Simulation summary

crystal; space group; theory; remark; result
PdZrGe; P21/m, No. 11; PET-OMAD-S (machine-learned potential); without LO-TO splitting; highest phonon wavenumber at q = 0 (without LO–TO splitting) 245 cm-1
RhMnLaGe2; I-4m2, No. 119; PBEsol+DMFT; -; "maximum dynamically screened moment of a d shell in the paramagnetic state 2.882 Bohr magnetons; max. instantaneous d moment 3.200 Bohr magnetons"